DFT results

Compound	Space group	Functional	DMC correction to the cohesive energy [eV atom⁻¹]
cubic perovskite ZrBaO3	-	diffusion Monte Carlo on cohesion (with LDA's fixed nodes, against r²SCAN+rVV10)	-0.17
IF3	Pnma	diffusion Monte Carlo on cohesion (with LDA's fixed nodes, against r²SCAN+rVV10)	-0.21
3R-ZrCl2	No. 160	diffusion Monte Carlo on cohesion (with LDA's fixed nodes, against r²SCAN+rVV10)	-0.11
CaB2C2	I4/mcm	diffusion Monte Carlo on cohesion (with LDA's fixed nodes, against r²SCAN)	-0.14
Sr4As2O	No. 139	diffusion Monte Carlo on cohesion (with LDA's fixed nodes, against r²SCAN)	-0.10
SiB2O5	C2	diffusion Monte Carlo on cohesion (with LDA's fixed nodes, against r²SCAN)	-0.02
AlPO4	No. 82	diffusion Monte Carlo on cohesion (with LDA's fixed nodes, against r²SCAN)	0.03
Ca2NF	No. 166	diffusion Monte Carlo on cohesion (with LDA's fixed nodes, against r²SCAN)	-0.19
Mg7Ba6H26	No. 71	diffusion Monte Carlo on cohesion (with LDA's fixed nodes, against r²SCAN)	-0.01
ScY7O12	No. 148	diffusion Monte Carlo on cohesion (with LDA's fixed nodes, against r²SCAN)	0.09
CaLiN	No. 62	diffusion Monte Carlo on cohesion (with LDA's fixed nodes, against r²SCAN)	-0.10
SiPN3	Cc	diffusion Monte Carlo on cohesion (with LDA's fixed nodes, against r²SCAN)	0.03
ClO2F	Cc	diffusion Monte Carlo on cohesion (with LDA's fixed nodes, against r²SCAN+rVV10)	-0.35
Li2ZrBr4Cl2	C2/m	diffusion Monte Carlo on cohesion (with LDA's fixed nodes, against r²SCAN)	0.09
Cl	No. 64	diffusion Monte Carlo on cohesion (with LDA's fixed nodes, against r²SCAN+rVV10)	-0.09
CsIO3	No. 160	diffusion Monte Carlo on cohesion (with LDA's fixed nodes, against r²SCAN)	-0.12
α-Zr2N2S	-	diffusion Monte Carlo on cohesion (with LDA's fixed nodes, against r²SCAN)	0.19
(H3O)I	R3m	diffusion Monte Carlo on cohesion (with LDA's fixed nodes, against r²SCAN+rVV10)	-0.04
β-Li3N	-	diffusion Monte Carlo on cohesion (with LDA's fixed nodes, against r²SCAN)	0.02
Be2C	Fm-3m	diffusion Monte Carlo on cohesion (with LDA's fixed nodes, against r²SCAN+rVV10)	-0.41
ZrLi2Cs2Se4	No. 21	diffusion Monte Carlo on cohesion (with LDA's fixed nodes, against r²SCAN+rVV10)	-0.03
B2SeS	R3m	diffusion Monte Carlo on cohesion (with LDA's fixed nodes, against r²SCAN)	-0.07
calcite-type AlBO3	R-3c	diffusion Monte Carlo on cohesion (with LDA's fixed nodes, against r²SCAN)	-0.02
t-ZrO2	-	diffusion Monte Carlo on cohesion (with LDA's fixed nodes, against r²SCAN)	0.23
1T-Sc2CCl2	P-3m1	diffusion Monte Carlo on cohesion (with LDA's fixed nodes, against r²SCAN+rVV10)	-0.27
BeMgC	No. 129	diffusion Monte Carlo on cohesion (with LDA's fixed nodes, against r²SCAN+rVV10)	-0.35
antifluorite Rb2O	No. 225	diffusion Monte Carlo on cohesion (with LDA's fixed nodes, against r²SCAN)	0.02
TeSeO4	No. 4	diffusion Monte Carlo on cohesion (with LDA's fixed nodes, against r²SCAN+rVV10)	-0.31
alpha-As2Se3	-	diffusion Monte Carlo on cohesion (with LDA's fixed nodes, against r²SCAN)	0.01
Be2SiO4	R-3	diffusion Monte Carlo on cohesion (with LDA's fixed nodes, against r²SCAN)	-0.08
BeSiP2	No. 122	diffusion Monte Carlo on cohesion (with LDA's fixed nodes, against r²SCAN+rVV10)	-0.26
Be4CaBaP4	No. 65	diffusion Monte Carlo on cohesion (with LDA's fixed nodes, against r²SCAN)	-0.25